Simulation summary

At the r2SCAN+rVV10 with HSE06 band edges level, hexagonal BN (0001) on a tetragonal TeO2 (101) substrate shows a valence-band offset (BN minus TeO2) of 0.321 eV and a conduction-band offset (BN minus TeO2) of 1.71 eV. According to r2SCAN+rVV10, trigonal Sb2Te (0001)/tetragonal SmSF (001) (remark: this method failed a lab check: work of separation) has an ideal work of separation (W_sep) of 0.403 J/m². According to r2SCAN+rVV10, hexagonal AuSn (10-10)/orthorhombic SiSe2 (110) (remark: this method failed a lab check: work of separation) has an ideal work of separation (W_sep) of 0.303 J/m². According to r2SCAN+rVV10 with HSE06 band edges, cubic TiCoSb (110) on a rhombohedral BaGeF6 (01-12) substrate has a valence-band offset (TiCoSb minus BaGeF6) of 6.42 eV and a conduction-band offset (TiCoSb minus BaGeF6) of -0.736 eV. According to r2SCAN+rVV10 with HSE06 band edges, cubic K2O (111) on a tetragonal SrMoO4 (001) substrate has a valence-band offset (K2O minus SrMoO4) of 4.06 eV and a conduction-band offset (K2O minus SrMoO4) of 2.09 eV. According to HSE06 with r2SCAN's spin-orbit shift, MoSe2 on GeSe has a calculated band gap of GeSe of 1.82 eV and a calculated band gap of MoSe2 of 1.79 eV. At the r2SCAN+rVV10 level, hexagonal V2AlC (0001)/rhombohedral Bi (0001) shows an ideal work of separation (W_sep) of 1.66 J/m², a shortest nearest-neighbour distance across the interface of 2.68 Å and a work function difference (V2AlC minus Bi) of 0.701 eV. According to r2SCAN+rVV10, L12 CuAu3 (111)/trigonal CaMg2N2 (0001) has a shortest nearest-neighbour distance across the interface of 2.74 Å and an interface dipole Δ of 2.12 eV. At the r2SCAN+rVV10 with HSE06 band edges level, tetragonal PrOBr (001) on a hexagonal WSe2 (0001) substrate (remark: 4f levels left out) shows a valence-band offset (PrOBr minus WSe2) of -2.68 eV and a conduction-band offset (PrOBr minus WSe2) of 1.28 eV. At the r2SCAN+rVV10 level, body-centered tetragonal In (110)/cubic TaC (100) shows an ideal work of separation (W_sep) of 1.11 J/m², a shortest nearest-neighbour distance across the interface of 2.66 Å and a work function difference (In minus TaC) of 0.393 eV. At the r2SCAN+rVV10 level, trigonal Ti2O (0001)/hexagonal Ru (0001), coincidence cell 4 shows an ideal work of separation (W_sep) of 5.64 J/m², a shortest nearest-neighbour distance across the interface of 2.35 Å and a work function difference (Ti2O minus Ru) of -0.595 eV. According to r2SCAN+rVV10, R3m Sb2TeSe2(0001) on I4/mmm K2HgO2(110) has an ideal work of separation (W_sep) of 0.276 J/m² and a shortest nearest-neighbour distance across the interface of 3.43 Å. At the r2SCAN+rVV10 level, A-type Nd2O3 (0001)/monoclinic BiVO4 (110) shows an ideal work of separation (W_sep) of 1.02 J/m², a shortest nearest-neighbour distance across the interface of 2.12 Å and an interface dipole Δ of 0.347 eV. At the r2SCAN+rVV10 level, a NbS2 contact to single-layer MoS2 shows a work of adhesion W_adh for rigid separation of 0.309 J/m², an out-of-plane spacing between the 2D layer and the electrode of 3.27 Å, a WF of the contact of 6.30 eV and a sheet-induced vacuum level shift of -0.347 eV. At the a dielectric-dependent hybrid + spin-orbit coupling level, the junction between β-AlInxGa1−xO3 (x = 0.25) and β-(AlxGa1−x)2O3 (x = 0.25), (−201) orientation, at the in-plane lattice constant of β-Al0.75Ga1.25O3 (remark: this method failed a lab check: barrier for holes) shows a valence-band offset (β-AlIn0.25Ga0.75O3 minus β-Al0.5Ga1.5O3) of 0.0348 eV. At the r2SCAN+rVV10 level, hexagonal MnTe (0001)/orthorhombic SrGd2O4 (100) shows an ideal work of separation (W_sep) of 0.242 J/m², a shortest nearest-neighbour distance across the interface of 3.39 Å and an interface dipole Δ of 0.645 eV.